Crystal & Symmetry & System & Functional & Remark & Formation energy E_f [eV] \\
\hline
Al₃Au₄ & I4/mmm, no. 139 & neutral carbon interstitial (Cᵢ), 35-atom supercell, referenced to the pure elements & GAM & doubtful: it includes the strain energy of another functional's geometry & 5.47 \\
Ga₃S₄ & I4₁/amd, no. 141 & neutral vacant gallium site (VGa) (4-fold site), S-rich environment, 28 atoms per supercell & BEEF-vdW & doubtful: it includes the strain energy of another functional's geometry & -2.45 \\
HfGe₂SiO₈ & C2/m, no. 12 & neutral vacant germanium site (VGe), 24-atom supercell, referenced to the pure elements & r2SCAN+rVV10 & doubtful: it includes the strain energy of another functional's geometry & 11.18 \\
YPd4Zn8 & C2/m & neutral Zn vacancy (site 2 of 4), 26-atom cell, from the pure elements & PBEsol & - & 1.10 \\
TaZr₂HfN₄ & P6̄m2, no. 187 & neutral hafnium-on-tantalum antisite defect (HfTa), 32-atom supercell, referenced to the pure elements & r²SCAN & doubtful & -1.38 \\
GaCrV₂O₆ & R3, no. 146 & neutral vanadium-on-chromium antisite defect, 40-atom supercell, referenced to the pure elements & HSE06 & doubtful: it includes the strain energy of another functional's geometry & -1.07 \\
Ga2Al2P3Sb & C2 & neutral Sb-on-Al antisite, 32-atom cell, from the pure elements & vdW-DF2 & - & 2.95 \\
2H-chromium disulfide & - & neutral sulfur self-interstitial (Sᵢ), Cr-rich environment, 24 atoms per supercell & LDA & - & 3.24 \\
spinel cadmium indate & - & neutral sodium interstitial (Naᵢ), 28-atom supercell, referenced to the pure elements & PBEsol & - & 0.31 \\
Bi₄Ni₄Zr₂Hf & Fmm2, no. 42 & neutral vacant bismuth site (VBi) (4-fold site), 33-atom supercell, referenced to the pure elements & PET-OMat-S+D3(BJ) (machine-learned potential) & - & 4.20 \\
ZrTi3Te8 & - & neutral Te vacancy (next to 2 Ti and 1 Zr) in a sheet, 36-atom cell, from the pure elements & mBEEF & doubtful: it includes the strain energy of another functional's geometry & 1.71 \\
TiVZn6 & P-6m2 & neutral Zn vacancy (site 2 of 2), 24-atom cell, from the pure elements & HSE06 & doubtful: it includes the strain energy of another functional's geometry & -0.56 \\
V4Co5Sb5 & I-4 & neutral Sb-on-V antisite, 28-atom cell, from the pure elements & r²SCAN & - & 2.06 \\
Mo₂NbSi₆ & C222, no. 21 & neutral niobium-on-molybdenum antisite defect (NbMo), 36-atom supercell, referenced to the pure elements & PBEsol & - & -0.24 \\
OsBaTeO₆ & P312, no. 149 & neutral neon interstitial (Neᵢ), 27-atom supercell, referenced to the pure elements & SCAN & doubtful: it includes the strain energy of another functional's geometry & 0.67 \\
Au3Ag & Cmmm & neutral Ag vacancy, 32-atom cell, Au-rich & r²SCAN & - & 0.45 \\